Computed values

1. Cu(111) on Hf-ended SrHfO3(010) (orthorhombic perovskite structure): r2SCAN+rVV10 (remark: this method failed a lab check: a work of adhesion's change between two substrates) ideal work of separation 1.19 J/m2, work of adhesion W<sub>ad</sub> (at most 2γ_metal) 1.19 J/m2, contact angle 111 degrees
2. InAlAs<sub>2</sub>(001) contacted by NiAl: r2SCAN with HSE06 band edges (remark: this method failed a lab check: a barrier's change between two contacts on one III–V crystal; this method failed a lab check: a barrier's change between two nitrides or other such compounds on Si or Ge) barrier height Φ<sub>Bn</sub> 0.52 eV, barrier height Φ<sub>Bp</sub> 0.84 eV
3. In<sub>0.8125</sub>Ga<sub>0.1875</sub>As<sub>0.5625</sub>P<sub>0.4375</sub>/In<sub>x</sub>Al<sub>1−x</sub>As (x = 0.375) heterostructure (substrate: InP(001)): HSE06 + SOC conduction-band offset (In<sub>0.375</sub>Al<sub>0.625</sub>As minus In<sub>0.8125</sub>Ga<sub>0.1875</sub>As<sub>0.5625</sub>P<sub>0.4375</sub>) 0.595 eV, valence-band offset (In<sub>0.8125</sub>Ga<sub>0.1875</sub>As<sub>0.5625</sub>P<sub>0.4375</sub> minus In<sub>0.375</sub>Al<sub>0.625</sub>As) 0.136 eV, calculated E<sub>g</sub>(In<sub>0.8125</sub>Ga<sub>0.1875</sub>As<sub>0.5625</sub>P<sub>0.4375</sub>) 0.880 eV, calculated E<sub>g</sub>(In<sub>0.375</sub>Al<sub>0.625</sub>As) 1.611 eV
4. trigonal PtSe<sub>2</sub>(0001)/stannite Cu<sub>2</sub>CdGeTe<sub>4</sub>(001) interface: r2SCAN+rVV10 (remark: this method failed a lab check: work of separation) ideal work of separation 0.36 J/m2
5. Li(110) bonded to KBr(110): r2SCAN+rVV10 with HSE06 band edges barrier height Φ<sub>Bn</sub> 0.86 eV
6. scheelite-type HfGeO<sub>4</sub>(001)/cubic SrS(100) interface: r2SCAN+rVV10 with HSE06 band edges valence-band offset (HfGeO<sub>4</sub> minus SrS) -2.98 eV, conduction-band offset (HfGeO<sub>4</sub> minus SrS) -0.15 eV
7. LaSi on Si(110), with segregated B: r²SCAN interface energy per unit area 0.54 J/m2
8. hexagonal Zr(0001)/tetragonal Cu<sub>2</sub>WS<sub>4</sub>(001) interface: r2SCAN+rVV10 shortest nearest-neighbour distance across the interface 2.50 Å, interface dipole potential -0.42 eV
9. 1T-TaS<sub>2</sub>/1L-PtTe<sub>2</sub>: r2SCAN+rVV10 with HSE06 band edges (remark: this method failed a lab check: a barrier's change between two contacts, against spectra) barrier height Φ<sub>Bn</sub> 0.851 eV, barrier height Φ<sub>Bp</sub> -0.20 eV
10. Cd(10-10)/1L-MoS<sub>2</sub>: r2SCAN+rVV10 with HSE06 band edges (remark: this method failed a lab check: a barrier's change between two contacts, against spectra) barrier height Φ<sub>Bn</sub> 0.346 eV, barrier height Φ<sub>Bp</sub> 1.732 eV
11. MoS2 on BiI3: r2SCAN+rVV10 E<sub>bind</sub> 12.44 meV/Å^2, interlayer distance 3.55 Å, interface dipole energy 0.075 eV
12. amorphous Zr1O1.45N0.36 on Ge: r2SCAN with hybrid band edges (remark: a learned potential made the glass; this method failed its lab check) electron tunneling barrier 1.757 eV, hole tunneling barrier 1.764 eV